Computed values

aqueous cleavage of the Hf-O bond of Hf(OH)3-OZr(OH)3 (a cluster model of doped or mixed HfO2) by OH⁻, 3 more waters included explicitly, 1 mol dm⁻³ etchant, proceeds by hydrolysis by r2SCAN-D4/SMD//B3LYP-D4 (remark: this method missed its lab check; the metal has fewer neighbors than in many solids, so may react far more easily than its film; the metal may hold too few waters; ωB97M-V's barriers on metals are below measured ones; forms with a further bridge, which can be much lower, were left out) -> Gibbs energy barrier at 25 °C (largest rise from the reactants or any minimum reached first) 45.0 kJ/mol, log10 of the Eyring rate per bond in s⁻¹ (25 °C, 1 mol/L of etchant) 4.9
breaking of the Ge-Si bond in a cluster model of SiGe, GeHF<sub>2</sub>-SiH<sub>3</sub>, on reaction with F⁻ in the aqueous phase, 3 additional explicit H₂O, etchant at 1 mol L⁻¹, alternative pathway (associative) rather than the lowest found by ωB97M-V/C-PCM//B3LYP-D4 (remark: this method missed its lab check; rough, as a constrained structure stands in for a saddle; ωB97M-V's barriers for Ge and SiGe are far above those from measured etch rates) -> Gibbs energy barrier at 25 °C (largest rise from the reactants or any minimum reached first) 142.5 kJ/mol
the aqueous cleavage of the Si-O bond of Si(CH3)-O at a corner of the cage Si4O6, whose other corners bear H (a cluster model of a low-k organosilicate) by OH⁻, 3 further explicit waters, etchant at 1 mol/L, associative path by ωB97M-V/SMD//B3LYP-D4 (remark: this method missed its lab check) -> Gibbs energy barrier at 25 °C (largest rise from the reactants or any minimum reached first) 51.5 kJ/mol, log10 of the Eyring rate per bond in s⁻¹ (25 °C, 1 mol/L of etchant) 3.8, log10 of the second-order Eyring rate constant per bond in L mol⁻¹ s⁻¹ (25 °C, dilute limit) 3.8
the aqueous cleavage of the W-O bond of WO2(OH)-OWO2OH (a cluster model of WO3) by HF with H3O⁺, 3 further explicit waters, etchant at 1 mol/L, its parts already together, an alternative to the lowest path found, a path on which the metal first binds the new group by PBE0-D3(BJ)/SMD//B3LYP-D4 (remark: this method missed its lab check; the metal has fewer neighbors than in many solids, so may react far more easily than its film; the metal may hold too few waters; ωB97M-V's barriers on metals are below measured ones; forms with a further bridge, which can be much lower, were left out) -> Gibbs energy barrier at 25 °C (largest rise from the reactants or any minimum reached first) 46.9 kJ/mol
the aqueous cleavage of the Si-N bond of Si(CH3)2(NH2)-NHSiH3 (a cluster model of SiCN) by acid hydrolysis with H3O⁺, 3 further explicit waters, etchant at 1 mol/L, associative path by LC-ωPBE-D3(BJ)/SMD//B3LYP-D4 (remark: this method missed its lab check; ωB97M-V's Si-N barriers are far below those from measured etch rates) -> Gibbs energy barrier at 25 °C (largest rise from the reactants or any minimum reached first) 48.1 kJ/mol, log10 of the Eyring rate per bond in s⁻¹ (25 °C, 1 mol/L of etchant) 4.4
cleavage of the Si–N bond in the silicon nitride model cluster Si(OH)<sub>3</sub>-NHSiH<sub>3</sub> by aqueous HF<sub>2</sub>⁻ in the presence of NH<sub>4</sub>⁺, 1 M pre-complexed etchant, +3 explicit H2O, associative route by ωB97M-V/C-PCM//B3LYP-D4 (remark: this method missed its lab check; ωB97M-V's Si-N barriers are far below those from measured etch rates) -> Gibbs energy barrier at 25 °C (largest rise from the reactants or any minimum reached first) 52.3 kJ/mol, log10 of the Eyring rate per bond in s⁻¹ (25 °C, 1 mol/L of preassociated etchant) 3.6
the aqueous cleavage of the Hf-N bond of Hf(OH)3-NH2 (a cluster model of the oxidised surface of a nitride of Hf) by HCl, 3 further explicit waters, etchant at 1 mol/L, its parts already together, a path on which the metal first binds the new group by ωB97M-V/SMD//B3LYP-D4 (remark: this method missed its lab check; the metal has fewer neighbors than in many solids, so may react far more easily than its film; the metal may hold too few waters; ωB97M-V's barriers on metals are below measured ones) -> Gibbs energy barrier at 25 °C (largest rise from the reactants or any minimum reached first) 64.5 kJ/mol, log10 of the Eyring rate per bond in s⁻¹ (25 °C, 1 mol/L of preassociated etchant) 1.5
Si-O bond breaking by HF<sub>2</sub>⁻ (aqueous, SiO_xN_y cluster model Si(NH<sub>2</sub>)(OH)<sub>2</sub>-OSiH<sub>3</sub>), 3 additional explicit H₂O, etchant at 1 mol L⁻¹, alternative pathway (associative) rather than the lowest found by r2SCAN-D4/SMD//B3LYP-D4 (remark: this method missed its lab check) -> Gibbs energy barrier at 25 °C (largest rise from the reactants or any minimum reached first) 73.3 kJ/mol
H<sub>2</sub>SO<sub>4</sub>-assisted hydrolysis of the Si–O bond in the SiO<sub>2</sub> cluster model Si(OSiH<sub>3</sub>)<sub>2</sub>F-OSiH<sub>3</sub> in aqueous solution, associative mechanism, not the lowest pathway located, 3 additional explicit waters, preformed etchant complex at 1 mol/L by LC-ωPBE-D3(BJ)/SMD//B3LYP-D4 (remark: this method missed its lab check) -> Gibbs energy barrier at 25 °C (largest rise from the reactants or any minimum reached first) 71.9 kJ/mol
H<sub>3</sub>PO<sub>4</sub>-promoted aqueous Si–Cl hydrolysis in Si(SiH<sub>3</sub>)<sub>3</sub>–Cl (a model cluster for Si after halogen etching), 3 additional explicit water molecules, 1 M etchant, associative mechanism by PBE0-D3(BJ)/SMD//B3LYP-D4 (remark: this method missed its lab check) -> Gibbs energy barrier at 25 °C (largest rise from the reactants or any minimum reached first) 44.5 kJ/mol, log10 of the Eyring rate per bond in s⁻¹ (25 °C, 1 mol/L of etchant) 5.0
the aqueous cleavage of the Si-O bond of Si(OH)3-OSiF3 (a cluster model of SiO2) by HF, 3 further explicit waters, etchant at 1 mol/L, an alternative to the lowest path found, associative path by LC-ωPBE-D3(BJ)/SMD//B3LYP-D4 (remark: this method missed its lab check) -> Gibbs energy barrier at 25 °C (largest rise from the reactants or any minimum reached first) 49.8 kJ/mol
Si–N bond cleavage in the silicon nitride cluster model Si(NH<sub>2</sub>)<sub>3</sub>-NH<sub>2</sub> by HF with H<sub>3</sub>PO<sub>4</sub> in aqueous solution, 1 M pre-complexed etchant, +3 explicit H2O, associative route by ωB97M-V/C-PCM//B3LYP-D4 (remark: this method missed its lab check; ωB97M-V's Si-N barriers are far below those from measured etch rates) -> Gibbs energy barrier at 25 °C (largest rise from the reactants or any minimum reached first, even off the path) 102.8 kJ/mol, log10 of the Eyring rate per bond in s⁻¹ (25 °C, 1 mol/L of preassociated etchant) -5.2
HCl-mediated Ga–P bond scission in the GaP model cluster GaCl<sub>2</sub>(H<sub>2</sub>O)-PH<sub>2</sub> in water, via initial addition of the incoming ligand to the metal, 1 M etchant as a preformed complex, 3 added explicit waters by LC-ωPBE-D3(BJ)/SMD//B3LYP-D4 (remark: this method missed its lab check; the metal has fewer neighbors than in many solids, so may react far more easily than its film; the metal may hold too few waters; ωB97M-V's barriers on metals are below measured ones) -> Gibbs energy barrier at 25 °C (largest rise from the reactants or any minimum reached first) 22.9 kJ/mol, log10 of the Eyring rate per bond in s⁻¹ (25 °C, 1 mol/L of preassociated etchant) 8.8
HF-assisted hydrolysis of the Si–Cl bond in SiCl<sub>2</sub>(OH)-Cl in aqueous solution, 3 additional explicit water molecules, 1 M etchant, associative mechanism by ωB97M-V/SMD//B3LYP-D4 (remark: this method missed its lab check) -> Gibbs energy barrier at 25 °C (largest rise from the reactants or any minimum reached first, even off the path) 55.4 kJ/mol, log10 of the Eyring rate per bond in s⁻¹ (25 °C, 1 mol/L of etchant) 3.1, log10 of the second-order Eyring rate constant per bond in L mol⁻¹ s⁻¹ (25 °C, dilute limit) 4.4
the aqueous cleavage of the Si-O bond of Si(OH)3-OAl(OH)2(H2O) (a cluster model of a silicate of Al) by HF with H3O⁺, 3 further explicit waters, etchant at 1 mol/L, its parts already together, associative path by PBE0-D3(BJ)/SMD//B3LYP-D4 (remark: this method missed its lab check; the metal has fewer neighbors than in many solids, so may react far more easily than its film; the metal may hold too few waters; forms with a further bridge, which can be much lower, were left out) -> Gibbs energy barrier at 25 °C (largest rise from the reactants or any minimum reached first) 55.1 kJ/mol, log10 of the Eyring rate per bond in s⁻¹ (25 °C, 1 mol/L of preassociated etchant) 3.1
HF-mediated Si–Ge bond scission in the SiGe model cluster SiH(SiH<sub>3</sub>)<sub>2</sub>-GeH<sub>3</sub> in water, 3 additional explicit water molecules, 1 M etchant, associative mechanism by LC-ωPBE-D3(BJ)/SMD//B3LYP-D4 (remark: this method missed its lab check; ωB97M-V's barriers for Ge and SiGe are far above those from measured etch rates) -> Gibbs energy barrier at 25 °C (largest rise from the reactants or any minimum reached first) 126.0 kJ/mol, log10 of the Eyring rate per bond in s⁻¹ (25 °C, 1 mol/L of etchant) -9.3
the aqueous cleavage of the Ge-Si bond of Ge(OH)2F-SiH3 (a cluster model of SiGe) by HF2⁻, 3 further explicit waters, etchant at 1 mol/L, associative path by PBE0-D3(BJ)/SMD//B3LYP-D4 (remark: this method missed its lab check; B3LYP-D4 and ωB97M-V disagree, so the saddle may be misplaced; ωB97M-V's barriers for Ge and SiGe are far above those from measured etch rates) -> Gibbs energy barrier at 25 °C (largest rise from the reactants or any minimum reached first) 157.1 kJ/mol, log10 of the Eyring rate per bond in s⁻¹ (25 °C, 1 mol/L of etchant) -14.7
rupture of the silicon–oxygen bond of the low-k organosilicate model compound Si(CH<sub>3</sub>)<sub>2</sub>(OH)-OSiH<sub>3</sub> by the F⁻ anion in an aqueous medium, 3 additional explicit water molecules, 1 M etchant, associative mechanism by PBE0-D3(BJ)/SMD//B3LYP-D4 (remark: this method missed its lab check) -> Gibbs energy barrier at 25 °C (largest rise from the reactants or any minimum reached first) 82.1 kJ/mol, log10 of the Eyring rate per bond in s⁻¹ (25 °C, 1 mol/L of etchant) -1.6
OH⁻-induced splitting of Ge(OH)<sub>2</sub>F-SiH<sub>3</sub> (SiGe model cluster) at its Ge–Si bond under aqueous conditions, 3 additional explicit water molecules, 1 M etchant, associative mechanism by ωB97M-V/SMD//B3LYP-D4 (remark: this method missed its lab check; ωB97M-V's barriers for Ge and SiGe are far above those from measured etch rates) -> Gibbs energy barrier at 25 °C (largest rise from the reactants or any minimum reached first) 117.4 kJ/mol, log10 of the Eyring rate per bond in s⁻¹ (25 °C, 1 mol/L of etchant) -7.8, log10 of the second-order Eyring rate constant per bond in L mol⁻¹ s⁻¹ (25 °C, dilute limit) -2.7
Si-H bond oxidation by HOCl in aqueous solution (Si cluster model Si(SiH<sub>3</sub>)<sub>3</sub>-H), oxidation by a one-step mechanism, 1 mol dm⁻³ etchant, 3 explicit water molecules added by PBE0-D3(BJ)/SMD//B3LYP-D4 (remark: this method missed its lab check; B3LYP-D4 and ωB97M-V disagree, so the saddle may be misplaced) -> Gibbs energy barrier at 25 °C (largest rise from the reactants or any minimum reached first) 110.0 kJ/mol, log10 of the Eyring rate per bond in s⁻¹ (25 °C, 1 mol/L of etchant) -6.5
the aqueous cleavage of the Si-N bond of Si(OSiH3)3-NHSiH3 (a cluster model of silicon oxynitride) by acid hydrolysis with H3O⁺, 3 further explicit waters, etchant at 1 mol/L, an alternative to the lowest path found, associative path by ωB97M-V/SMD//B3LYP-D4 (remark: this method missed its lab check; ωB97M-V's Si-N barriers are far below those from measured etch rates) -> Gibbs energy barrier at 25 °C (largest rise from the reactants or any minimum reached first) 53.1 kJ/mol
rupture of the Si–N linkage of Si(NH<sub>2</sub>)<sub>2</sub>(OH)–NHSiH<sub>3</sub> (a molecular model of silicon nitride) on reaction with the F⁻ ion in water, 3 additional explicit water molecules, 1 M etchant, associative mechanism by ωB97M-V/SMD//B3LYP-D4 (remark: this method missed its lab check; ωB97M-V's Si-N barriers are far below those from measured etch rates) -> Gibbs energy barrier at 25 °C (largest rise from the reactants or any minimum reached first) 71.6 kJ/mol, log10 of the Eyring rate per bond in s⁻¹ (25 °C, 1 mol/L of etchant) 0.2, log10 of the second-order Eyring rate constant per bond in L mol⁻¹ s⁻¹ (25 °C, dilute limit) 0.2
cleavage of the Si–N bond in the silicon nitride model cluster Si(NH<sub>2</sub>)<sub>2</sub>(OH)-NHSiH<sub>3</sub> by aqueous OH⁻ in the presence of N(CH<sub>3</sub>)<sub>4</sub>⁺, 1 M pre-complexed etchant, +3 explicit H2O, associative route by LC-ωPBE-D3(BJ)/SMD//B3LYP-D4 (remark: this method missed its lab check; ωB97M-V's Si-N barriers are far below those from measured etch rates) -> Gibbs energy barrier at 25 °C (largest rise from the reactants or any minimum reached first) 62.9 kJ/mol, log10 of the Eyring rate per bond in s⁻¹ (25 °C, 1 mol/L of preassociated etchant) 1.8
silicon–carbon bond scission by the HF<sub>2</sub>⁻ ion in water for SiC or SiCO modeled as the cluster Si(OH)<sub>3</sub>-CH<sub>2</sub>SiH<sub>3</sub>, no further explicit waters, etchant at 1 mol/L, associative path by DLPNO-CCSD(T)/CBS//B3LYP-D4 plus ωB97M-V/SMD solvation (remark: this method missed its lab check; B3LYP-D4 and ωB97M-V disagree, so the saddle may be misplaced; with so few waters the separated reactants lie too high, so the etchant seems too reactive) -> Gibbs energy barrier at 25 °C (largest rise from the reactants or any minimum reached first) 121.9 kJ/mol, log10 of the Eyring rate per bond in s⁻¹ (25 °C, 1 mol/L of etchant) -8.6